Simulation summary

According to the study of adsorption in HSE06+D4 (starting from r2SCAN's structures), the (001) surface plane of Ta2Ru3Zn2 [#139] has an O* adsorption energy ΔE_ads (hybrid DFT, HSE06+D4) of 0.84 eV.
At the DFT-r2SCAN level, the (221) surface of Ag8CdAl6TcF32 [P-1] shows an ionization energy of 7.3 eV.
According to DFT-r2SCAN, the (11-23) surface of Co2Ga2GeSb [R3m] (no spin) has a surface energy of 1.0 J/m².
At the DFT-r2SCAN level, the (111) surface plane of fluorite-type PtIn2 shows an E_vac − EF of 4.2 eV.
According to DFT-r2SCAN, YInSe2 [#166] has a bulk modulus B0 of 41 GPa.
At the a calculation of effective masses (r2SCAN on HSE06's structure, without spin-orbit coupling) level, LiGaAlO2N [Cmc21] (remark: or more) shows a mh* along the heaviest direction of 50 mₑ.
At the DFT-r2SCAN level, MgCdAs4 [#17] shows a rigidity modulus of 21 GPa and an elastic modulus of 55 GPa.
At the DFT-r2SCAN level, the (0001) surface of Zr3Bi2N2 [R-3m] shows an E_vac − EF of 4.0 eV.